monoclinic Cu₂S₃ in C2; r²SCAN+rVV10; magnetic moment: 0.00 μB per atom
monoclinic AlBeAg₃Si₄O₁₂ in Cc; HSE06; magnetic moment: 0.00 μB per atom
BaUSiO6 in P42/m; r²SCAN; magnetic moment: 0.00 μB per atom
trigonal Ta₂Hf₃N₆ in P3̄m1; r²SCAN; magnetic moment: 0.00 μB per atom